Task: estimate the PBEsol on HSE06 geometries result for a vacant Sn site in cassiterite (SnO2) (charge -1, spin 1/2, about C1 symmetry, nucleus: Sn with 6 O at 1.92 to 2.25 Å, 3.0 Å from the atom with the most spin) (remark: the state is in doubt; the isotropic part lacks core polarization).
Answer: a_iso(¹¹⁹Sn) 74.7 MHz and ¹¹⁹Sn dipolar hyperfine coupling T (A∥ = a_iso + 2T) 1.94 MHz